Simulation summary

| Compound | Symmetry | Functional | Result | experiment |
|---|---|---|---|---|
| zinc-blende BeTe | - | r²SCAN | calculated energy band gap 2.38 eV | band gap 2.8 eV |
| HfZr3Ni2 | P4mm | mBEEF | V/N 18.0 Å³ per atom | - |